Calculated properties

With r2SCAN+rVV10, we obtain for MgTi2O5 (110) (Cmcm)/Al2O3 (01-12) (R-3c) a work per unit area to separate the interface into two free surfaces of 1.70 J/m2, a minimum atom–atom distance between film and substrate of 1.84 angstrom and an interfacial dipole of -0.595 eV.

With r2SCAN meta-GGA, we obtain for AgHf4Zn [P4/mmm] a bulk modulus B_0 of 119 GPa.

Calculations on the BaSe3 (001) (P-421m)/BaS (100) (Fm-3m) heterojunction with r2SCAN+rVV10 with HSE06 band edges yield a barrier height for holes going from BaSe3 to BaS of -0.145 eV and a barrier height for electrons going from BaS to BaSe3 of -1.35 eV.

Calculations on the MgGeAs2 (001) (I-42d)/InP (100) (F-43m) heterojunction with r2SCAN+rVV10 with HSE06 band edges yield a barrier height for holes going from MgGeAs2 to InP of 0.238 eV and a barrier height for electrons going from InP to MgGeAs2 of 0.369 eV.

With r2SCAN+rVV10, we obtain for V2C (110) (Pbcn)/Mo (110) (Im-3m), coincidence cell 3 a work per unit area to separate the interface into two free surfaces of 5.08 J/m2, a minimum atom–atom distance between film and substrate of 2.32 angstrom and a contact potential difference of -0.798 eV.

With r2SCAN+rVV10, we obtain for Pt (110) (Fm-3m)/ZrTe5 (010) (Cmcm) a work per unit area to separate the interface into two free surfaces of 1.72 J/m2, a minimum atom–atom distance between film and substrate of 2.55 angstrom and a contact potential difference of 0.921 eV.

Calculations on La2SiO5 (10-1) (P21/c) with an YSi2 (10-10) (P6/mmm) overlayer with r2SCAN+rVV10 with HSE06 band edges (remark: this method failed a lab check: a barrier's change between two metals on one substrate) yield a Φ_Bn of 2.19 eV and a Φ_Bp of 4.05 eV.

With r2SCAN+rVV10, we obtain for AlF3 (01-12) (R-3c)/InGaZnO4 (11-20) (R3m) a work per unit area to separate the interface into two free surfaces of 0.849 J/m2, a minimum atom–atom distance between film and substrate of 1.79 angstrom and an interfacial dipole of 2.30 eV.

With r2SCAN+rVV10 with HSE06 band edges, we obtain for the Bi2Te3 (0001) (R-3m)/ZnGeO3 (0001) (R-3) heterojunction a barrier height for holes going from Bi2Te3 to ZnGeO3 of 1.86 eV and a barrier height for electrons going from ZnGeO3 to Bi2Te3 of -2.34 eV.

With r2SCAN+rVV10, we obtain for SrSc4Pt5 [P4/mmm] a bulk modulus B_0 of 125 GPa.

Calculations on NiAl (110) (Pm-3m)/Ta2Ni (101) (I4/mcm) with r2SCAN+rVV10 yield a work per unit area to separate the interface into two free surfaces of 4.09 J/m2, a minimum atom–atom distance between film and substrate of 2.42 angstrom and a contact potential difference of 0.490 eV.

With r2SCAN+rVV10, we obtain for Pt (111) (Fm-3m)/CdSe (11-20) (P63mc), coincidence cell 4 (remark: this method failed a lab check: work of separation) a work per unit area to separate the interface into two free surfaces of 1.57 J/m2.

With r2SCAN+rVV10, we obtain for CaMg2Bi2 (0001) (P-3m1)/As2Te3 (001) (C2/m) a work per unit area to separate the interface into two free surfaces of 0.498 J/m2, a minimum atom–atom distance between film and substrate of 2.68 angstrom and an interfacial dipole of -0.520 eV.

Calculations on NbRuSb (110) (F-43m)/Cu3TaS4 (110) (P-43m) with r2SCAN+rVV10 yield a work per unit area to separate the interface into two free surfaces of 1.71 J/m2, a minimum atom–atom distance between film and substrate of 2.39 angstrom and an interfacial dipole of -1.29 eV.

Calculations on InSe (0001) (R3m)/K2MgH4 (001) (I4/mmm) with r2SCAN+rVV10 yield a work per unit area to separate the interface into two free surfaces of 0.204 J/m2, a minimum atom–atom distance between film and substrate of 3.22 angstrom and an interfacial dipole of 0.511 eV.

With r2SCAN+rVV10, we obtain for TiSi2 (010) (Fddd)/Cu (100) (Fm-3m) a work per unit area to separate the interface into two free surfaces of 2.92 J/m2, a minimum atom–atom distance between film and substrate of 2.25 angstrom and a contact potential difference of 0.0102 eV.